In$_{3}$N$_{10}$Zr$_{9}$ (space group P$\bar{3}$m1, #164) by r2SCAN → net magnetization 0.00 μ_B/atom
Fe6Ga5 (space group C2/m), (20-1) surface by r2SCAN → E$_{surf}$ 1.69 J/m2
C$_{2}$MoZr (space group P6$_{3}$/mmc, #194) by r2SCAN → mass density 7.68 g cm⁻³, crystal binding energy relative to isolated atoms 7.23 eV/atom, density of states at the Fermi energy 0.03 per eV per atom
Au$_{3}$C$_{2}$TaTi$_{2}$ (space group R$\bar{3}$m, #166) by r2SCAN → net magnetization 0.00 μ_B/atom